DFT results

β-FeSi2, iridium incorporated on the silicon sublattice (IrSi) (site 2 of 2), 1 of 16 replaced by r2SCAN meta-GGA (remark: doubtful) → energy of substitution 2.07 eV
La2CuNiRu2Ge4 (space group C222) by HSE06 hybrid DFT → transverse acoustic velocity vT in polycrystalline form 2.605 km s⁻¹, elastic-constant Debye temperature TD 329.4 K
W3CrB4 (space group P1), selenium incorporated on the boron sublattice (SeB) (site 4 of 4), 1 of 16 replaced by r2SCAN meta-GGA → near-Fermi-level density of states (DOS, window half-width ≈ 0.4 eV) 0.424 states/eV per atom
Sc5Si3 (space group P63/mcm), titanium incorporated on the scandium sublattice (TiSc) (8-fold site), 1 of 30 replaced by r2SCAN meta-GGA → near-Fermi-level density of states (DOS, window half-width ≈ 0.4 eV) 0.630 states/eV per atom
Fe4Pd4Ni (space group I4/mmm), (001) surface, 5.4 Å thick layer by HISS → theoretical electronic band gap 0.00 eV
D019 Ti3Sn (space group P63/mmc) by HISS → theoretical electronic band gap 0.00 eV
SrSi2-type BaSi2, bismuth incorporated on the silicon sublattice (BiSi), 1 of 32 replaced by DFT-LDA (remark: doubtful) → net magnetic moment of the simulation cell (spin only) 0.186 Bohr magnetons, largest atomic spin magnetic moment 0.006 Bohr magnetons
Mg3Zr2Ga3 (space group Pmmm), silver incorporated on the magnesium sublattice (AgMg) (site 1 of 3), 1 of 12 replaced by DFT-LDA (remark: doubtful: it includes the strain energy of another functional's geometry) → energy of substitution -0.24 eV
Mg3Nb6O11 (space group P-3m1), rhodium incorporated on the magnesium sublattice (RhMg) (4-fold site), 1 of 6 replaced by DFT (PBEsol) (remark: doubtful) → largest atomic spin magnetic moment 1.397 Bohr magnetons
ZrTiSe4 (space group P2/m), vanadium incorporated on the zirconium sublattice, 1 of 4 replaced by r2SCAN+D3(BJ) → near-Fermi-level density of states (DOS, window half-width ≈ 0.4 eV) 0.250 states/eV per atom, spin polarization near the Fermi level 42.08 %, net magnetic moment of the simulation cell (spin only) 1.449 Bohr magnetons, largest atomic spin magnetic moment 1.528 Bohr magnetons
hexagonal WSi2 (space group P6222), sulfur incorporated on the silicon sublattice (SSi), S doping level: 16.7% by r2SCAN meta-GGA → cell parameter a 4.591 Å, cell length c 6.693 Å, avg. dopant–NN distance (10 neighbors) 2.660 Å, ΔV/V (per-atom volumes) 2.631 %
CoCu2 (space group Fm-3m) by EAM (force field) → elastic tensor component C11 109.6 GPa, elastic tensor component C12 121.8 GPa, elastic tensor component C44 -26.60 GPa
HfIn2 (space group P4/mmm), germanium incorporated on the indium sublattice (GeIn), 1 of 16 replaced by r2SCAN meta-GGA → near-Fermi-level density of states (DOS, window half-width ≈ 0.4 eV) 0.628 states/eV per atom
Au4Ag4Sn (space group I4/mmm) by r2SCAN+SOC (remark: doubtful: it includes the strain energy of another functional's geometry) → ΔHf -0.05 eV atom⁻¹
PtPdTe2Se2 (space group P21/c), (010) surface, 6.5 Å film by r2SCAN meta-GGA → mean nearest-neighbour (NN) spacing 2.568 Å, z_max − z_min of the slab's atomic positions 5.407 Å, minimum interatomic distance 2.502 Å
Cs2SnCl3Br (space group I4mm), (100) surface, 13.7 Å thick layer by HSE06 hybrid DFT → mean nearest-neighbour (NN) spacing 3.002 Å, z_max − z_min of the slab's atomic positions 11.27 Å, minimum interatomic distance 2.631 Å